First-principles data

cubic diamond (C), substitutional Cu atom, charge -1, spin 1, about C2v symmetry, nucleus: Cu with 8 C at 1.76 to 2.49 Å, part of the defect and with the most spin by DD-PBE0 on HSE06 geometries (remark: transition-metal guests' couplings missed their lab check; the orbital term is left out, and may be large) => axial ⁶³Cu hyperfine coupling b (A∥ = a + 2b) -54.2 MHz
gas-phase reaction Pd(iPr-amd)2 → Pd(iPr-amd) + iPr-amd, iPr-amd: N,N'-diisopropylacetamidinato by a collision-limit estimate on r2SCAN-D4//PBE0-D3(BJ) (remark: not checked against measurements) => log10 of an upper bound on the high-pressure rate constant in s⁻¹ (200 °C) -12.6, log10 of an upper bound on the high-pressure rate constant in s⁻¹ (300 °C) -6.5, log10 of an upper bound on the high-pressure rate constant in s⁻¹ (400 °C) -2.2
delta-NTi, V<sub>N</sub>-mediated S<sub>N</sub> diffusion, path: the lowest for long-range travel by RPBE (remark: a rival form or path lies close; not checked against measurements) => lowest principal value of the saddle's elastic dipole less the ground state's orientation average (positive if it expands the crystal) -10.0 eV, middle principal value of the saddle's elastic dipole less the ground state's orientation average (positive if it expands the crystal) 0.2 eV, highest principal value of the saddle's elastic dipole less the ground state's orientation average (positive if it expands the crystal) 26.6 eV
SiCl/Ru(0001), in-plane cell area 1.02 nm² by RPBE//rev-vdW-DF2 => mean formation energy per adsorbate (10.8 per nm², against SiH4(g), HCl(g) and H2(g)) -1.33 eV
rutile TiO<sub>2</sub>/ZrO<sub>2</sub> (001) superlattice, 5 and 1 cation planes in turn, stress-free, space group Cmcm by HSE06 on r2SCAN+rVV10 geometries (remark: not checked against measurements; the rutile cell can't hold a distortion that may lower it) => theoretical band gap 3.59 eV
reaction AlF(NH<sub>2</sub>)(g) + e⁻ → AlF⁺(g) + NH<sub>2</sub>(g) + 2e⁻ by PBE0-D3(BJ)//ωB97X-D3(BJ) (remark: not checked against measurements) => thermochemical threshold energy at 0 K 11.98 eV
alpha-Ga<sub>2</sub>O<sub>3</sub>, vacant Ga lattice site, direction-averaged, defect charge -3, carrier-phonon scattering not included by r2SCAN + T-matrix and Boltzmann transport (remark: this method missed its lab check on dopants that give free carriers; the defect's scattering is probably a little low; the change in the bonds probably reaches beyond the atoms calculated; a lower structure may have been missed; this charge state may not be the stable one) => threshold defect concentration (lowering the lattice thermal conductivity at 300 K by 10%) 4.1e+19 cm⁻³, threshold defect concentration (lowering the lattice thermal conductivity at 300 K by 50%) 6.6e+20 cm⁻³
α-cristobalite SiO<sub>2</sub>(101) with 4.9 single Si-OH groups per nm², etch step (*CH2)(*O)2SiF + HF(g) + H2O(g) → (*O)2SiF2 + *CH3 + H2O(g) (HF breaking the Si-C back bond, with H2O as the proton's relay; CH2 in place of one of the site's O neighbours), surface area of 1.63 nm² per cell by HSE06-D3(BJ)//r2SCAN+rVV10 (remark: r2SCAN+rVV10 missed its lab check on barriers) => activation barrier (from the adsorbed state) 2.35 eV, transition-state energy (relative to the separated reactants) 1.10 eV, reverse barrier (from the adsorbed products) 1.99 eV
Si-I, substitutional S atom, net spin moment: 1 μB for charge +1, 0 μB for charge 0 by DD-r2SCAN + one-dimensional multiphonon theory with HSE06 coupling (remark: from an extrapolated curve; other routes probably dominate; such values missed their lab check badly, and real capture can be far faster) => direct multiphonon capture cross-section at 300 K (electron capture at charge +1) 4.3e-18 cm²
SiHN(CH<sub>3</sub>)<sub>2</sub>* → SiN(CH<sub>3</sub>)<sub>2</sub>* + H* step on the Si-terminated RhSi(011) slab (MnP prototype, axes b < a < c) by rev-vdW-DF2 (remark: not checked against measurements) => reaction energy (each species adsorbed separately) 0.41 eV
a-Ta<sub>2</sub>O<sub>5</sub> (4.7 OH/nm²), reaction O-H* + HfCl4 → O-HfCl3* + HCl at a full inhibitor layer of trimethoxy(propyl)silane (bound by Si(nPr)(OMe)3 + H* → SiC5H13O2* + CH4O; 1.6 per nm²), less one molecule per cell,, A = 1.27 nm² per cell by r2SCAN+rVV10 (remark: one patch of a glass that a learned potential made; the slab has a lower form) => reacting H-Cl distance at the transition state 1.35 Å, reacting Hf-O distance at the transition state 2.23 Å, reacting O-H distance at the transition state 1.65 Å, reacting Hf-Cl distance at the transition state 2.79 Å
Si(001) with an overlayer of SiO<sub>2</sub> (model 4), Si atom (bonded to 1 H at 1.46 Å and 3 O at 1.63 to 1.66 Å; 3.8 Å into the amorphous SiO2 from the interface) in a stack by HSE06 (remark: one small model of the interface) => intrinsic-atomic-orbital (IAO) charge of Si (ground state) 1.55 e
ferroelectric o-phase (Pca21) HfO<sub>2</sub> (001) layer between two grounded Ta-terminated TaC (111) contacts, 8 cation monolayers, rocksalt TaC epitaxially strained to the ferroelectric, atomically sharp interfaces, monodomain, P referenced to the Fm-3m fluorite phase by r2SCAN+rVV10 (remark: not checked against measurements) => out-of-plane electric field in the film (negative if it opposes the polarization) 3.5 MV/cm
amorphous mixed oxide of indium, gallium and zinc in the atomic proportions 1:3:2, O atom (bonded to 2 Ga and 1 Zn at 1.83 to 1.98 Å), sample 2, generated by quenching, no defect introduced by HSE06 on r2SCAN geometries (remark: such values missed their lab check; a learned potential made the glass) => quadrupole coupling C_Q of ¹⁷O 4.09 MHz
amorphous In-Ga-Zn oxide (In:Ga:Zn = 1:2:1), Ga atom (bonded to 4 O; 2.65 Å from the defect) at interstitial H (charge +1; as a hydroxyl; nearest metals Ga at 2.4 Å, Ga at 2.4 Å, Zn at 2.4 Å, Ga at 2.7 Å and Zn at 2.8 Å) by r²SCAN (remark: not checked against measurements; a learned potential made the glass; without the cell's charged background, about 0.2 eV higher per unit of positive charge; with the core hole its sign may differ) => initial-state Ga 1s binding-energy shift (relative to its element's mean in the defect-free film) -0.06 eV, initial-state Ga 1s binding-energy shift (relative to the same atom without the defect) 0.12 eV
orthorhombic Si<sub>2</sub>Zr (space group #63), oxygen displaced off-center from the silicon lattice site, Si (4c), 1NN: Si, 2.39 Å by PBEsol (remark: not checked against measurements) => formation energy relative to that of O's most stable site (extreme Zr-rich limit, where a native defect costs no energy) 0.00 eV, formation energy relative to that of O's most stable site (extreme Si-rich limit, where a native defect costs no energy) 1.32 eV, formation energy relative to that of O's most stable site (chemical potentials midway between their two extremes) 0.00 eV
polar o-ZrO<sub>2</sub> with 6.25% of the cations replaced by Gd and 1.56% of the O sites left vacant as compensation, (111) epitaxial film, biaxial strain of 0%, alloy modelled by one Zr<sub>30</sub>Gd<sub>2</sub>O<sub>63</sub> SQS, spatially uniform switching via a tetragonal structure by r2SCAN+rVV10 (remark: not checked against measurements) => switching barrier 28.5 meV per formula unit, energy of the reversed state relative to the start, with the dopants left in place 15.8 meV per formula unit, spontaneous polarization (half the charge switched along c) 47.6 μC/cm², spontaneous polarization (normal to the film) 27.7 μC/cm²
an intermediate of the gas-phase ligand exchange RhF6 + SiH2Cl2 → RhClF5 + SiH2ClF, quartet, whose only reacting bonds are the old Rh-F and the new Si-F, off the path by ωB97X-D3(BJ) => entropy at 298 K and 1 bar relative to the separated reactants -113.5 J/(mol K), total Hirshfeld charge on the first reactant's atoms -0.25 e, net spin population on the first reactant's atoms 2.00
isolated Zn atom on a suspended pristine 1H-MoSe<sub>2</sub> monolayer by HSE06+rVV10 on r2SCAN+rVV10 geometries (remark: the same calculation in r2SCAN+rVV10 missed its lab check) => binding energy (at its deepest site, against the free atom, positive if bound) 0.23 eV, energy relative to the free atom (at the transition state for passing through) 3.06 eV
cubic Co (space group #225), H hopping between interstitial positions, FM order, excluding tunneling contributions by RPBE + harmonic transition-state theory (remark: this method missed its lab check on activation energies) => ratio of deuterium's diffusivity to hydrogen's (100 °C) 1.16, ratio of deuterium's diffusivity to hydrogen's (400 °C) 0.87, ratio of deuterium's diffusivity to hydrogen's (800 °C) 0.78
gas-phase dissociative attachment (e + HfF<sub>2</sub>(OH) → OH⁻ + HfF<sub>2</sub>) by CCSD(T)//ωB97X-D3(BJ) (remark: not checked against measurements; the spin-orbit correction may lower a closed shell slightly too much) => thermochemical threshold energy at 0 K 3.63 eV
reaction Co(Me-amd)2(g) + 6 SiH2Cl2(g) → CoSi2(s) + 2 CH3NC(CH3)NCH2(g) + 4 SiHCl3(g) + 5 H2(g), Me-amd: N,N'-dimethylacetamidinate by ωB97M-V with measured sublimation enthalpies and rev-vdW-DF2's formation energy of the solid (remark: this method missed its lab check) => reaction enthalpy at 298 K -0.37 eV
a-InGaZnO<sub>4</sub> (6.9 OH/nm²), C atom (in a molecule with no bond to the surface; bonded to 3 H and C; one of 2 alike) of intact adsorbed Ru(EtCp)2, surface coverage 0.86 nm⁻² by PBEsol ΔSCF on r2SCAN+rVV10 geometries (remark: its lab check passed, but had no case like this; one small patch, and a learned potential made the glass; the surface is metastable, as it has a lower form) => core-level C 1s binding energy (from the vacuum level of the adsorbate-free surface, calibrated to one measured line) 289.47 eV
Si–N bond cleavage by aqueous H<sub>2</sub>PO<sub>4</sub>⁻ in the silicon nitride cluster model SiF<sub>3</sub>-N(SiH<sub>3</sub>)<sub>2</sub>, associative pathway, 3 additional explicit waters, etchant concentration 1 mol/L by PBE0-D3(BJ)/SMD//B3LYP-D4 (remark: this method missed its lab check) => Gibbs energy of the reactant complex relative to the separated reactants (25 °C) 32.8 kJ/mol, Gibbs energy of the first transition state relative to the separated reactants (Si-O forms, 25 °C) 40.5 kJ/mol, Gibbs energy of the first intermediate relative to the separated reactants (adduct, 25 °C) 38.2 kJ/mol, Gibbs energy of the second transition state relative to the separated reactants (H transfer, 25 °C) 35.7 kJ/mol, Gibbs energy of the second intermediate relative to the separated reactants (adduct, 25 °C) -18.9 kJ/mol, Gibbs energy of the third transition state relative to the separated reactants (Si-O forms, 25 °C) 17.9 kJ/mol
the gas-phase reaction SiMe3(SMe) → SiMe3 + SMe by ωB97M-V//PBE0-D3(BJ) (remark: not checked against measurements) => bond dissociation enthalpy at 298 K 380.8 kJ/mol, Gibbs energy of reaction at 298 K and 1 bar 332 kJ/mol, Gibbs energy of reaction at 500 K and 1 bar 297 kJ/mol, Gibbs energy of reaction at 700 K and 1 bar 263 kJ/mol
orthorhombic IrZr (space group #63), orientation-averaged, single crystal, diffuse surface scattering (p = 0) by r2SCAN + a Boltzmann size-effect model (remark: not checked against measurements; its bulk resistivity comes from a calculation that missed its lab check) => thin-film resistivity at 295 K (5 nm thick) 48.7 μΩ cm, thin-film resistivity at 295 K (10 nm thick) 35.6 μΩ cm, thin-film resistivity at 295 K (20 nm thick) 28.4 μΩ cm, thin-film resistivity at 295 K (50 nm thick) 23.9 μΩ cm
amorphous Si<sub>3</sub>N<sub>4</sub> with surface densities of 4.3 NH<sub>2</sub> and 4.3 NH per nm², (cyclopentadienyl)tris(dimethylamido)hafnium adsorbed on a full inhibitor layer of pivalic acid (bound by tBuCOOH + NH2* → C5H9O2* + NH3; 3.4 per nm²), A = 1.16 nm² per cell by rev-vdW-DF2//r2SCAN+rVV10 (remark: not checked against measurements; one patch of a glass that a learned potential made; the slab has a lower form) => molecular adsorption energy (negative if bound) -0.67 eV
a regular Si-O bond near the interface of amorphous SiO2 on amorphous InGaZnO4 (model 2), 0.8 Å into the amorphous SiO2 from interface 2, total charge 0, reaction: Si-O + H2O → Si-OH + H-O by r2SCAN+rVV10 (remark: one path at one site in one model; an end point may not be fully relaxed; not checked against measurements) => energy of the initial state relative to the neutral site alone and H2O in the gas -0.51 eV
gaseous Mo(PMe3)2, name: bis(trimethylphosphine)molybdenum by ωB97M-V//ωB97X-D3(BJ) (remark: the singlet is spin-contaminated, so the true gap may differ much) => electronic energy of the singlet relative to the quintet 0.83 eV
the gas-phase reaction GeCl(OiPr)3 → GeCl(OiPr)2 + OiPr by r2SCAN-D4//PBE0-D3(BJ) (remark: not checked against measurements) => bond dissociation enthalpy at 298 K 348.8 kJ/mol
tetragonal Al<sub>2</sub>Cu (space group #140), V_Al–He complex, He coordinated by 9 Al and 4 Cu by r²SCAN => vibrational energy ħω of He in the fixed host (lowest of three modes) 36 meV, vibrational energy ħω of He in the fixed host (middle of three modes) 48 meV, vibrational energy ħω of He in the fixed host (highest of three modes) 52 meV
CF<sub>2</sub> on Cl-terminated Si<sub>0.5</sub>Ge<sub>0.5</sub>(100)-(2×1), with one Cl per dimer atom, adsorbed without dissociation, 0.82/nm² by RPBE-D3//r2SCAN+rVV10 (remark: not checked against measurements; one random arrangement of the alloy; at best metastable, as a reacted form is lower in r2SCAN+rVV10) => adsorption energy (negative if bound) -0.01 eV